Computed values

Task: estimate the r²SCAN+rVV10 result for the (10-10) surface of Sr4CoO6 (R-3c) (no spin).
Answer: vacuum work function 4.24 eV

Task: estimate the r²SCAN result for SmIr3B2 (10-11) (P6/mmm, #191).
Answer: vacuum work function 3.99 eV

Task: estimate the r²SCAN result for the (116) surface of Fe2Co2Al (I4/mmm).
Answer: vacuum work function 4.33 eV

Task: estimate the r²SCAN result for Ti5MoN6 (131) (C2/m, #12).
Answer: vacuum work function 2.94 eV

Task: estimate the GGA-PBEsol result for Th2Tl (111) (I4/mcm, #140).
Answer: vacuum work function 3.56 eV

Q: What does r²SCAN give for AgIn2 (110) (Fm-3m, #225)?
A: The vacuum work function is 4.22 eV.

Q: What does r²SCAN give for ScHfOs2 (110) (Fm-3m, #225)?
A: The vacuum work function is 4.35 eV.

Task: estimate the r²SCAN result for Co3Ge4 (001) (C2/m, #12).
Answer: vacuum work function 4.15 eV

Q: What does r²SCAN give for Nb2Al3 (105) (I4/mmm, #139)?
A: The vacuum work function is 4.33 eV.

Q: What does r²SCAN give for Mg3AuGa3 (11-4) (C2/m, #12)?
A: The vacuum work function is 3.91 eV.

Task: estimate the r²SCAN+rVV10 result for Sc4Te5Se (100) (C2/m, #12).
Answer: vacuum work function 4.99 eV

Task: estimate the r²SCAN+rVV10 result for HfTi4N4 (201) (C2/m, #12).
Answer: vacuum work function 3.14 eV

Task: estimate the r²SCAN result for V3W4Mo4 (40-1) (C2/m, #12).
Answer: vacuum work function 4.21 eV

Task: estimate the r²SCAN result for Ti2TcCo (331) (Fm-3m, #225).
Answer: vacuum work function 4.16 eV

Task: estimate the r²SCAN result for Ba3Sn2 (111) (P4/mbm, #127).
Answer: vacuum work function 2.46 eV

Q: What does r²SCAN give for Na2Pt3B (110) (P4332, #212)?
A: The vacuum work function is 2.62 eV.

Task: estimate the r²SCAN result for C38-type MnAlGe (110).
Answer: vacuum work function 4.10 eV

Task: estimate the r²SCAN result for the (112) surface of LaPd2Cu (I4/mmm).
Answer: vacuum work function 3.04 eV

Q: What does r²SCAN give for the (102) surface of Ti4ZnGa3 (Fmmm)?
A: The vacuum work function is 4.15 eV.

Q: What does r²SCAN give for the (10-10) surface of Ni2HfSb (P63/mmc) (no spin)?
A: The vacuum work function is 4.85 eV.

Q: What does r²SCAN give for Ta8Nb3W2 (010) (P-1, #2)?
A: The vacuum work function is 4.08 eV.

Task: estimate the r²SCAN result for Ag3Al (102) (P4/nmm, #129).
Answer: vacuum work function 4.19 eV

Q: What does r²SCAN give for Ni6GeSi (113) (P4/mmm, #123) (no spin)?
A: The vacuum work function is 4.82 eV.

Task: estimate the r²SCAN result for Nb4W5 (112) (I4/mmm, #139).
Answer: vacuum work function 4.40 eV